DFT results

[RPBE//rev-vdW-DF2] the reaction cyclo[C(CH3)CH2CH2CH2CH]* → cyclo[C(CH3)CH2CH2CHCH]* + H* on Ru(0001) (remark: not checked against measurements): surface reaction energy ΔE, each adsorbate in its own cell = -0.30 eV
[transition-state theory on r2SCAN-D4//PBE0-D3(BJ)] gas-phase reaction Si(nPr)(OMe)3 + HF → SiF(OMe)3 + C3H8 (remark: not checked against measurements; the barrier from the reactants' complex may be much higher): common logarithm of the pseudo-unimolecular rate constant in s⁻¹ at 200 °C with the co-reactant at 100 Pa = -10.7, common logarithm of the pseudo-unimolecular rate constant in s⁻¹ at 300 °C with the co-reactant at 100 Pa = -8.4, common logarithm of the pseudo-unimolecular rate constant in s⁻¹ at 400 °C with the co-reactant at 100 Pa = -6.8
[RPBE//r2SCAN+rVV10] Si(111), with one H on each top Si atom, etch step H(g) → H (on its neighbour Si), with none of the surface's bonds parted (the first reaction of H• near the Si-Si back bond of (*Si)3SiH), 1.15 nm² cell (remark: not checked against measurements): reaction energy referenced to the separated reactants = -0.35 eV
[a mean-field microkinetic model on optB88-vdW//rev-vdW-DF2 (worse than guessing on published processes)] thermal atomic layer deposition of RhAl on the Al/Rh-terminated RhAl(110) surface with sequential RhH(PF3)4 and Al(CH3CH(CH2)CH3)3 pulses, doses: 10 Pa for 2 s then 100 Pa for 10 s, with 5 s purges (remark: this model missed its lab check; growth from the precursor alone may be false; saturation is unsure, as dense layers rebuild the surface; the cycles deposit an excess of the co-reactant's metal, with solid C favoured; the co-reactant alone keeps depositing its own metal): net areal density of Al atoms added per cycle at 400 °C = 23 atoms/nm², net areal density of Rh atoms added per cycle at 400 °C = 0.018 atoms/nm²
[PBE0-D3(BJ)//ωB97X-D3(BJ)] gas-phase reaction e + As(NH2) → NH2⁺ + As + 2e (remark: not checked against measurements; a ground state's spin is unsure): thermochemical threshold Eth(0 K) = 13.73 eV
[ωB97M-V//r2SCAN+rVV10] amorphous Ta2O5 with 4.7 OH per 100 Å² of surface, reaction Ru(tmm)(CO)3 → Ru(tmm)(CO)2* + CO (Ru(tmm)(CO)3 = tricarbonyl(trimethylenemethane)ruthenium) at a full inhibitor layer of acetylacetone (enol) (bound by Hacac + OH* → C5H7O2* + H2O; 3.1 per nm²), A = 1.27 nm² per cell (remark: not checked against measurements; an unconfirmed saddle; one patch of a glass that a learned potential made; the slab has a lower form): saddle-point energy relative to the isolated reactants = 1.06 eV, transition-state energy relative to the adsorbed state = 1.83 eV, ETS(inhibited) − ETS(uninhibited), each at its best site = 0.42 eV
[LDA on r2SCAN+rVV10 geometries] (0001)-oriented wurtzite Al0.67Sc0.33N between short-circuited titanium-terminated TiN(111) electrodes, monodomain ordered-alloy ferroelectric (zigzag minority-cation chains) 6 cation layers thick, B1 TiN constrained to its in-plane lattice, abrupt interfaces (remark: the same calculation in HSE06 missed its lab check; the electrode is strained by up to 5.6%; the film is so thin that its interfaces distort its middle; a band edge may be pinned at the Fermi level): electron injection barrier at the electrode from which the polarization points away = 0.21 eV, electron SBH at the interface on the head side of the polarization vector = 1.45 eV, Φp (P pointing away from the interface) = 2.51 eV, hole Schottky barrier height with polarization pointing toward the interface = 1.27 eV
[r2SCAN-D4//ωB97X-D3(BJ)] ion-pair production in the gas phase (e + IrH2Cl → IrHCl⁺ + H⁻ + e) (remark: not checked against measurements): thermochemical threshold Eth(0 K) = 11.42 eV
[HSE06 (partly with r2SCAN force constants) + T-matrix and Boltzmann transport] MgO (Fm-3m), Nb on Mg's site, neutral, 3 unpaired electrons, 1e20 defects/cm³ (remark: the same calculation in r2SCAN missed its lab check; leaves out scattering by the defect's spin or reorientation): mean phonon-defect scattering rate τ⁻¹ at a frequency of 2 THz = 1.0 ns⁻¹, mean phonon-defect scattering rate τ⁻¹ at a frequency of 3 THz = 5.6 ns⁻¹, mean phonon-defect scattering rate τ⁻¹ at a frequency of 4 THz = 23 ns⁻¹, mean phonon-defect scattering rate τ⁻¹ at a frequency of 6 THz = 180 ns⁻¹, mean phonon-defect scattering rate τ⁻¹ at a frequency of 8 THz = 69 ns⁻¹, mean phonon-defect scattering rate τ⁻¹ at a frequency of 12 THz = 130 ns⁻¹
[r2SCAN] interstitial hydrogen near the interface between amorphous HfO2 and the underlying amorphous In2O3, amorphous HfO2 layer, 3.0 Å away from interface 2, bonded to 1 oxygen when the charge is +1 and to 3 hafnium when it is -1, Fermi level at the top of the valence band of amorphous In2O3, with respect to H2 molecules (remark: one site in one model; not checked against measurements): formation energy of the +1 charge state = -1.97 eV
[ωB97M-V//PBE0-D3(BJ)] gaseous Fe(tfac)3, tfac: trifluoroacetylacetonato (remark: a ground state's spin is unsure): spin multiplicity of the lowest-energy spin state = 6
[PBEsol] Al3Zr (I4/mmm), Mg on Al's site, the 4e Al site, D023 structure (remark: not checked against measurements): E_f − E_f,min for Mg sites, Al-rich limit bounded by zero native defect formation energy = 1.05 eV, E_f − E_f,min for Mg sites, Zr-rich limit bounded by zero native defect formation energy = 0.04 eV, formation energy above that of the most favorable Mg site, for chemical potentials at the middle of their allowed range = 0.04 eV
[LDA on rescaled PBEsol geometries] CoSi2, (375) surface, fluorite structure, unreconstructed, terrace ending in a whole Si-Co-Si layer, vicinal to (111), second lowest-energy edge termination in PBEsol at midway chemical potentials, whose least coordinated atom is Si with 5 neighbours, stoichiometric (remark: not checked against measurements): surface energy σ = 2.22 J/m²
[r2SCAN+rVV10] N:HfO2 (antipolar Pbca, N on 6.25% of anion sites, compensating V_O on 3.12% of O sites), σ = 0, Hf32O58N4 supercell: effective coordination number of Hf = 6.6, average bond distance of Hf to its bonded neighbors = 2.131 Å, effective coordination number of N = 3.7, average bond distance of N to its bonded neighbors = 2.149 Å, effective coordination number of O = 3.4, average bond distance of O to its bonded neighbors = 2.129 Å
[transition-state theory on optB88-vdW//r2SCAN+rVV10] amorphous Si3N4 with 4.3 NH2 and 4.3 NH per nm², reaction N-[C4H8O]* + Ru(EtCp)(dmpd) → N-Ru(EtCp)* + [C4H8O]dmpd* (Ru(EtCp)(dmpd) = (2,4-dimethylpentadienyl)(ethylcyclopentadienyl)ruthenium) at a full inhibitor layer of butanal (bound by butanal → C4H8O*; 0.9 per nm²), 1.16 nm² cell, gas at 10 Pa (remark: not checked against measurements; crowded by its periodic images; from a constrained structure, not a true saddle; its edge-sharing tetrahedra may be unusually reactive; one patch of a glass that a learned potential made; the final products' energy is unknown; the slab has a lower form; with estimated vibrations): log10(net TOF / s⁻¹) at 150 °C, without competing reactions = -62.0, log10(net TOF / s⁻¹) at 250 °C, without competing reactions = -50.3, log10(net TOF / s⁻¹) at 350 °C, without competing reactions = -42.3
[r2SCAN with semicore states] non-crystalline InGaZnO4 formed by cooling at 270 kelvin per picosecond, O atom (bonded to 2 In, 1 Ga and 1 Zn at 1.89 to 2.35 Å), undefected host, quenched structure no. 3 (remark: such values missed their lab check; a learned potential made the glass; the sign means little, as η is near 1): ¹⁷O quadrupolar coupling constant C_Q = 3.07 MHz